When monolayer α-In2Se3-type In2S2Se whose planes run S, In, Se, In, S from the bottom (in a form with sixfold metals and the middle anion off-centre, on its own relaxed lattice) is calculated with LDA (remark: not checked against measurements), the total energy minus that of the polar structure is -121.97 meV per 5-atom cell.

We ran r2SCAN molecular dynamics on the recoil ejection of O from the surface of initially bare Al(110), then modified (added O: 4.4 per nm²) (kick along the outward normal to the O atom, which has 2 O-Al bonds to the surface and is outermost, 0.90 nm² cell at 0 K) (remark: this method missed its lab check on differences between elements' cohesive energies; from the kinematics of one elastic head-on hit from behind, so not a sputtering threshold) and found that its minimum He ion energy needed to transfer the threshold recoil energy is 16.3 eV, its minimum Ne ion energy needed to transfer the threshold recoil energy is 10.6 eV, its minimum Ar ion energy needed to transfer the threshold recoil energy is 12.8 eV, its minimum Kr ion energy needed to transfer the threshold recoil energy is 19.4 eV, its minimum Xe ion energy needed to transfer the threshold recoil energy is 27.0 eV and its threshold electron energy for knock-on ejection is 71.2 keV.

When an In atom (bonded to 5 O; 3.11 Å from the defect) at an O vacancy (charge +2; the missing O was bonded to 3 In and 1 Ga; nearest metals Ga at 2.0 Å, In at 2.3 Å, In at 2.7 Å, In at 2.8 Å and In at 3.1 Å) in a-In-Ga-O (cation ratio In:Ga = 3:1) is calculated with LAK on r2SCAN geometries (remark: such values missed their lab check, which had only other elements; a learned potential made the glass), the ¹¹⁵In quadrupolar coupling constant C_Q is 259 MHz.

We ran BEEF-vdW on rev-vdW-DF2 geometries on an ordered monolayer of the thiol C6H5F9S (R-SH → RS* + ½ H2, R = 1H,1H,2H,2H-perfluorohexyl) on clean gold (111) surface (Γ = 2.75 molecules nm⁻², 1/cell) (remark: this kind of calculation missed its lab check; without the metal adatoms that real thiolates bind; such changes were mostly too negative; without the herringbone reconstruction) and found that its work function shift ΔΦ on coating is -0.13 eV.

We ran optB88-vdW//rev-vdW-DF2 on CH3 adsorbed on Mo(321) precovered with 3.0 (CH3)3CN per nm² (1.67 nm² cell) (remark: the same calculation in rev-vdW-DF2 missed its lab check on clean surfaces; the layer has a lower arrangement that the search missed; the search may have missed a lower arrangement of the layer) and found that its binding energy to the surface (negative if bound) is -2.65 eV.

When layered hexagonal (held flat) AlN with Sr on 12.5% of the cation sites and Si on 12.5% of the cation sites (stress-free, one quasi-random Al36Sr6Si6N48 cell) is calculated with HSE06 on r2SCAN+rVV10 geometries (remark: not checked against measurements), the VBO vs. wurtzite phase, anion-site alignment is 0.11 eV and the shift of the conduction band minimum from its wurtzite-phase value, referenced to the anions is 0.10 eV.

We ran optB88-vdW//rev-vdW-DF2 on the reaction AlH* → Al* + H* on Al/Cu-terminated η2-CuAl(001) (axes b < c < a) (remark: the same calculation in rev-vdW-DF2 missed its lab check) and found that its forward barrier E_a,fwd, referenced to the adsorbed reactant is 0.53 eV.

When a surface Si atom (bonded to 4 O, and to N of the adsorbate; 1.2 Å below the adsorbate-free surface's top heavy atom) beside intact adsorbed Hf(NEtMe)4 on amorphous SiO2 surface with F at an areal density of 4.1 atoms/nm² (adsorbate coverage of 0.69 per nm²) is calculated with r2SCAN+rVV10 (remark: one small patch, and a learned potential made the glass; the surface is metastable, as it has a lower form), the shortest Si–O bond length is 1.66 Å, the longest Si–O bond length is 1.81 Å and the surface–adsorbate Si–N bond length is 1.88 Å.

When an O atom (bonded to 2 In and 2 Zn at 1.96 to 2.31 Å) in amorphous In-Ga-Zn oxide (In:Ga:Zn = 2:1:3) (defect-free, quenched sample 7) is calculated with r²SCAN (remark: such values missed their lab check; a learned potential made the glass), the ¹⁷O quadrupolar coupling constant C_Q is 1.46 MHz and the EFG asymmetry parameter η is 0.35.

When the elementary step Rh(MeNC(Me)NMe)(CO)2* → Rh(CH3NC(CH3)NCH2)(CO)2* + H* on a CH3-precovered (6.4 nm⁻²) Rh(111) slab (1.57 nm² cell, Me-amd: N,N'-dimethylacetamidinate) is calculated with optB88-vdW//rev-vdW-DF2 (remark: the same calculation in rev-vdW-DF2 missed its lab check on clean surfaces' barriers), the forward barrier E_a,fwd, referenced to the adsorbed reactant is 0.95 eV and the change in transition-state energy from the clean surface, with both energies relative to the gas is 1.09 eV.

We ran rev-vdW-DF2 on the dissociation step Ni(CO)4(a) → Ni(CO)3(a) + CO(a) on the Si-terminated NiSi2(111) slab with extra Si preadsorbed at an areal density of 15.6 nm⁻² (cell cross-section 1.15 nm^2) and found that its d_TS(Ni-C), breaking bond is 2.02 Å, its TS imaginary mode frequency with a frozen slab (absolute value) is 14 cm^-1, its net atomic Bader charges summed over the adsorbate in the transition state is -0.48 e and its ΔZPE‡ (forward) is -0.03 eV.

When inward diffusion of C at the Si-terminated ZrSi2(021) surface (axes c < a < b, 1.6 C atoms/nm², from its most stable site up to 2.58 Å deep to that 2.58 to 5.16 Å deep) is calculated with rev-vdW-DF2 (remark: not checked against measurements; a host atom moved far off its site), the zero-point-exclusive overall barrier height is 2.23 eV, the ZPE correction to the activation energy is -0.01 eV and the pre-exponential factor k_0 of the rate coefficient at 300 °C is 5.6e+12 s⁻¹.

We ran r²SCAN on a Ga atom (bonded to 4 O; 2.72 Å from the defect) at interstitial H (charge +1; as a hydroxyl; nearest metals In at 2.5 Å, Ga at 2.5 Å, Ga at 2.7 Å, Ga at 3.1 Å and Ga at 3.1 Å) in a-In-Ga-O (cation ratio In:Ga = 1:1) (remark: not checked against measurements; a learned potential made the glass; includes a lasting rearrangement of the glass; without the cell's charged background, about 0.2 eV higher per unit of positive charge; with the core hole its sign may differ) and found that its initial-state gallium 1s core-electron binding energy minus its mean value in the film without defects is 0.02 eV and its initial-state contribution to the Ga 1s binding energy shift, referenced to the same atom with no defect present is -0.06 eV.

We ran r²SCAN on a Ga atom (bonded to 4 O; to 5 O without the defect; 2.38 Å from the defect) at an O vacancy (charge +2; the missing O was bonded to 3 Ga; nearest metals Ga at 2.2 Å, Ga at 2.3 Å, Ga at 2.4 Å, Ga at 2.9 Å and Ga at 3.3 Å) in a-Ga-Zn-O (cation ratio Ga:Zn = 5:1) (remark: such values missed their lab check; a learned potential made the glass) and found that its C_Q(⁷¹Ga) is 15.0 MHz and its EFG asymmetry parameter η is 0.37.

We ran transition-state theory on RPBE//r2SCAN+rVV10 on the reaction O-TaCl4* + H2O → O-TaCl3(OH)* + HCl (co-reactant's ligand exchange; following O-H* + TaCl5 → O-TaCl4* + HCl; the grafted Ta is bonded to two O of the surface; one surface proton has also moved) on hydroxylated (0001) slab of hexagonal La2O3 bearing 10.0 OH per square nanometer of surface (periodic surface cell, 1.20 nm²) (remark: r2SCAN+rVV10 missed its lab check on barriers; a lower path may exist; the saddle may be that of another motion) and found that its lg(r/s⁻¹) per free surface site, gas → TS, 1 Torr, 100 °C is -4.2, its lg(r/s⁻¹) per free surface site, gas → TS, 1 Torr, 200 °C is -2.7, its lg(r/s⁻¹) per free surface site, gas → TS, 1 Torr, 300 °C is -1.8 and its lg(r/s⁻¹) per free surface site, gas → TS, 1 Torr, 400 °C is -1.1.

When interstitial H in the near-interface region of the Al2O3/As-terminated GaAs(001) system (2.4 Å into the GaAs from interface 2, the lower As-terminated (001) face of GaAs against Al2O3, bonded to 1 As at charge +1, bonded to 1 Ga at charge -1) is calculated with HISS (remark: one site in one model; shallow levels aren't counted; its depth differs with its charge), the stable charge state at the VBM of GaAs is 1 e and the stable charge state for the Fermi level at the GaAs conduction band minimum is -1 e.